Calculated properties

| Formula | Symmetry | Case | Method | Remark | Result |
|---|---|---|---|---|---|
| RbPbPS4 | #19 | p-type transport | HSE06 with spin–orbit coupling | - | Seebeck coefficient S at room temperature and doping concentration 1e+18 cm⁻³ 699 μV/K; Seebeck coefficient S at room temperature and doping concentration 1e+19 cm⁻³ 501 μV/K; Seebeck coefficient S at room temperature and doping concentration 1e+20 cm⁻³ 303 μV/K; Seebeck coefficient S at room temperature and doping concentration 1e+21 cm⁻³ 109 μV/K |
| CaMgGe2O6 | C2/c | holes | r2SCAN with spin–orbit coupling | - | Seebeck coefficient S at room temperature and doping concentration 1e+18 cm⁻³ 679 μV/K; Seebeck coefficient S at room temperature and doping concentration 1e+19 cm⁻³ 481 μV/K; Seebeck coefficient S at room temperature and doping concentration 1e+20 cm⁻³ 287 μV/K; Seebeck coefficient S at room temperature and doping concentration 1e+21 cm⁻³ 118 μV/K |
| gallium tantalate | #12 | free carriers (electrons) | r2SCAN with spin–orbit coupling | - | Seebeck coefficient S at room temperature and doping concentration 1e+18 cm⁻³ -584 μV/K; Seebeck coefficient S at room temperature and doping concentration 1e+19 cm⁻³ -387 μV/K; Seebeck coefficient S at room temperature and doping concentration 1e+20 cm⁻³ -198 μV/K; Seebeck coefficient S at room temperature and doping concentration 1e+21 cm⁻³ -58 μV/K |
| BaSr5Te6 | #12 | p-type transport | r2SCAN with spin–orbit coupling | - | Seebeck coefficient S at room temperature and doping concentration 1e+18 cm⁻³ 468 μV/K; Seebeck coefficient S at room temperature and doping concentration 1e+19 cm⁻³ 274 μV/K; Seebeck coefficient S at room temperature and doping concentration 1e+20 cm⁻³ 108 μV/K; Seebeck coefficient S at room temperature and doping concentration 1e+21 cm⁻³ 30 μV/K |
| silica | #72 | p-type transport | HSE06 with spin–orbit coupling | - | Seebeck coefficient S at room temperature and doping concentration 1e+18 cm⁻³ 776 μV/K; Seebeck coefficient S at room temperature and doping concentration 1e+19 cm⁻³ 578 μV/K; Seebeck coefficient S at room temperature and doping concentration 1e+20 cm⁻³ 380 μV/K; Seebeck coefficient S at room temperature and doping concentration 1e+21 cm⁻³ 183 μV/K |
| zinc-blende boron arsenide | - | p-type transport | HSE06 with spin–orbit coupling | - | Seebeck coefficient S at room temperature and doping concentration 1e+18 cm⁻³ 426 μV/K; Seebeck coefficient S at room temperature and doping concentration 1e+19 cm⁻³ 237 μV/K; Seebeck coefficient S at room temperature and doping concentration 1e+20 cm⁻³ 95 μV/K; Seebeck coefficient S at room temperature and doping concentration 1e+21 cm⁻³ 32 μV/K |
| Sr3ZnO4 | #65 | p-type transport | r2SCAN with spin–orbit coupling | - | Seebeck coefficient S at room temperature and doping concentration 1e+18 cm⁻³ 667 μV/K; Seebeck coefficient S at room temperature and doping concentration 1e+19 cm⁻³ 470 μV/K; Seebeck coefficient S at room temperature and doping concentration 1e+20 cm⁻³ 283 μV/K; Seebeck coefficient S at room temperature and doping concentration 1e+21 cm⁻³ 134 μV/K |
| Bi3TaO7 | P-1 | electrons | r2SCAN with spin–orbit coupling | - | Seebeck coefficient S at room temperature and doping concentration 1e+18 cm⁻³ -692 μV/K; Seebeck coefficient S at room temperature and doping concentration 1e+19 cm⁻³ -494 μV/K; Seebeck coefficient S at room temperature and doping concentration 1e+20 cm⁻³ -297 μV/K; Seebeck coefficient S at room temperature and doping concentration 1e+21 cm⁻³ -106 μV/K |
| Ag2Mo3Te3O16 | #5 | p-type transport | HSE06 with spin–orbit coupling | The holes are so heavy that they may hop rather than move in bands, which the calculation assumes | Seebeck coefficient S at room temperature and doping concentration 1e+18 cm⁻³ 681 μV/K; Seebeck coefficient S at room temperature and doping concentration 1e+19 cm⁻³ 483 μV/K; Seebeck coefficient S at room temperature and doping concentration 1e+20 cm⁻³ 287 μV/K; Seebeck coefficient S at room temperature and doping concentration 1e+21 cm⁻³ 108 μV/K |
| Bi4GeS7 | #8 | free carriers (electrons) | HSE06 with spin–orbit coupling | - | Seebeck coefficient S at room temperature and doping concentration 1e+18 cm⁻³ -331 μV/K; Seebeck coefficient S at room temperature and doping concentration 1e+19 cm⁻³ -153 μV/K; Seebeck coefficient S at room temperature and doping concentration 1e+20 cm⁻³ -47 μV/K |
| Ag2CdSiSeS3 | Cm | electrons | r2SCAN with spin–orbit coupling | - | Seebeck coefficient S at room temperature and doping concentration 1e+18 cm⁻³ -288 μV/K; Seebeck coefficient S at room temperature and doping concentration 1e+19 cm⁻³ -117 μV/K; Seebeck coefficient S at room temperature and doping concentration 1e+20 cm⁻³ -32 μV/K |
| GeSb4S7 | #11 | free carriers (electrons) | r2SCAN with spin–orbit coupling | - | Seebeck coefficient S at room temperature and doping concentration 1e+18 cm⁻³ -445 μV/K; Seebeck coefficient S at room temperature and doping concentration 1e+19 cm⁻³ -254 μV/K; Seebeck coefficient S at room temperature and doping concentration 1e+20 cm⁻³ -94 μV/K; Seebeck coefficient S at room temperature and doping concentration 1e+21 cm⁻³ -30 μV/K |